{"formula": "MgRh6Al5", "sg": "Immm", "xc": "DFT (r2SCAN)", "reflectance (450 nm) [%]": 48, "reflectance (550 nm) [%]": 50, "reflectance (633 nm) [%]": 51, "reflectance (650 nm) [%]": 52}
{"formula": "Y₂MgPd₃", "sg": "P3̄m1", "xc": "DFT (r2SCAN)", "reflectance (450 nm) [%]": 34, "reflectance (550 nm) [%]": 52, "reflectance (633 nm) [%]": 74, "reflectance (650 nm) [%]": 76}
{"formula": "ScNi₆P₄", "sg": "P6̄m2", "xc": "DFT (r2SCAN)", "reflectance (450 nm) [%]": 43, "reflectance (550 nm) [%]": 42, "reflectance (633 nm) [%]": 47, "reflectance (650 nm) [%]": 48}
{"formula": "Tb2Ru3Ge5", "sg": "Ibam", "xc": "DFT (r2SCAN)", "reflectance (450 nm) [%]": 44, "reflectance (550 nm) [%]": 45, "reflectance (633 nm) [%]": 44, "reflectance (650 nm) [%]": 44}
{"formula": "CaLaPtAu", "sg": "F-43m", "xc": "DFT (r2SCAN)", "reflectance (450 nm) [%]": 38, "reflectance (550 nm) [%]": 45, "reflectance (633 nm) [%]": 43, "reflectance (650 nm) [%]": 43}
{"formula": "Ba₂BiIrO₆", "sg": "Fm3̄m", "xc": "DFT (r2SCAN)", "reflectance (450 nm) [%]": 32, "reflectance (550 nm) [%]": 26, "reflectance (633 nm) [%]": 22, "reflectance (650 nm) [%]": 22}
{"formula": "V₃Au", "sg": "Cmmm", "xc": "DFT (r2SCAN)", "reflectance (450 nm) [%]": 56, "reflectance (550 nm) [%]": 57, "reflectance (633 nm) [%]": 60, "reflectance (650 nm) [%]": 61}
{"formula": "Pd₆PtGa", "sg": "P4/mmm", "xc": "DFT (r2SCAN)", "reflectance (450 nm) [%]": 60, "reflectance (550 nm) [%]": 65, "reflectance (633 nm) [%]": 70, "reflectance (650 nm) [%]": 71}
{"formula": "MgRuAl₁₁", "sg": "C2/m", "xc": "DFT (r2SCAN)", "reflectance (450 nm) [%]": 72, "reflectance (550 nm) [%]": 73, "reflectance (633 nm) [%]": 73, "reflectance (650 nm) [%]": 73}
{"formula": "ZrTi₃Sb₂As₂", "sg": "P3m1", "xc": "DFT (r2SCAN)", "reflectance (450 nm) [%]": 48, "reflectance (550 nm) [%]": 47, "reflectance (633 nm) [%]": 50, "reflectance (650 nm) [%]": 49}
{"formula": "CuAgZn5", "sg": "P4/mmm", "xc": "DFT (r2SCAN)", "reflectance (450 nm) [%]": 66, "reflectance (550 nm) [%]": 62, "reflectance (633 nm) [%]": 81, "reflectance (650 nm) [%]": 84}
{"formula": "Ti₄NbIr₃", "sg": "Pmmm", "xc": "DFT (r2SCAN)", "reflectance (450 nm) [%]": 52, "reflectance (550 nm) [%]": 60, "reflectance (633 nm) [%]": 63, "reflectance (650 nm) [%]": 64}